Simulation summary

r2SCAN+rVV10 gives GeSbS [P-1] a bulk modulus of 21 GPa.
DD-r2SCANH with spin-orbit coupling gives Mg2OSe [Pmmn] an energy by which the lowest direct gap exceeds the band gap with the DD-r2SCANH functional of 0.03 eV.
r2SCAN predicts that ordered Mg₁.₅Zn₀.₅Au(1 0 0) [Cmmm] has a surface energy σ of 0.89 J/m².
r2SCAN, for the best-conducting or the mean polarisation gives HfNb₂C₃ [P3̄m1] (remark: above a zero of ε1 at 2.00 eV that is too damped to count) an energy of the lowest-lying plasmon mode for the most conducting or the mean polarization of 22.53 eV.
Meep, on r2SCAN predicts that Sc₅SiSe₄ [I4/m] has a WGP extinction ratio at 365 nm of 16.9 dB and a wire-grid transmittance T at λ = 365 nm of 67 %.
BSE on r2SCAN predicts that diboron tetrafluoride [P2₁/c] has a F K-edge linear dichroism of 1.76 Mb and a BSE core-exciton binding energy of the first F K-edge peak of 5.2 eV.
HSE06+D3 gives ZrP₂O₆F₂ [P3̄m1] a computed band-gap energy of 6.09 eV.
r2SCANh gives ZrCuSiAs-type LaZnAsO [P4/nmm] (remark: without LO-TO splitting) a highest Γ-point phonon frequency of 435 1/cm.
r2SCAN predicts that AgMgGaTe₃(0 1 0) [Cm] has a surface energy σ of 0.28 J/m².
r2SCAN predicts that Mg₃₀CdZnO₃₂ [P4/mmm] has a BTE-calculated LTC along the a axis at 300 K using r2SCAN of 21.62 W m⁻¹ K⁻¹, a b-axis κl at T = 300 K obtained by solving the BTE with the r²SCAN functional of 21.62 W m⁻¹ K⁻¹, a lattice contribution to the c-axis thermal conductivity at 300 K from Boltzmann transport theory at the r2SCAN level of 20.53 W m⁻¹ K⁻¹, a phonon mean-free-path at a normalised accumulated thermal conductivity of 0.5 at 300 K (Peierls–Boltzmann equation, r²SCAN) of 306.5 nm, a lattice contribution to the thermal conductivity at 300 K (directional average, single isotope per element, r2SCAN + BTE) of 22.06 W m⁻¹ K⁻¹ and a four-phonon scattering fraction for heat-carrying modes at 300 K from the Boltzmann transport equation with r2SCAN of 3.7 %.
r2SCAN gives V₆Si₅ [Ibam] a lowest Grüneisen coefficient of Brillouin-zone-centre vibrations with frequencies exceeding 50 cm⁻¹ of -0.12, a mode Grüneisen parameter of the highest-frequency zone-center phonon of 1.41, a dω/dP of the highest-frequency Γ-point mode of 4.05 cm⁻¹ per GPa, an ω_max(Γ) without LO-TO splitting of 515 1/cm, a dω/dP of the highest Raman-active mode of 4.05 cm⁻¹ per GPa and a bulk modulus under hydrostatic pressure of 179 GPa.
HSE06 predicts that Sc₂WO₆ [P4₂/mnm] (temperature: 300) has a c-axis κl at T = 300 K obtained by solving the BTE at the HSE06 level of 9.32 W m⁻¹ K⁻¹.
r2SCAN with independent particles and HSE06's gap, at long wavelengths gives Y₄O₄S₃ [Cm] a long-wavelength birefringence in the independent-particle approximation of 0.549 and a static refractive index in the independent-particle approximation of 2.33.
r2SCAN+rVV10 predicts that Sc5SbSe4 [Immm] has a cell volume per atom of 21.2 Å3/atom.
r2SCAN gives Ca₂Au₇Al₃(1 0 0) [P2/m] a vacuum work function of 4.11 eV.
r2SCAN+rVV10 predicts that CdBi₂ [I4₁22] has a computed band-gap energy of 0.00 eV.